Computed values

1. tetragonal intermetallic NbPt<sub>2</sub>Zn(001) surface (P4/mmm), Pt-terminated, with Nb beneath: DFT-r2SCAN work function 4.49 eV
2. Ba3Ge2N2 (P21/m), (001) surface, ending in Ge over Ba: r2SCAN+rVV10 work function 2.21 eV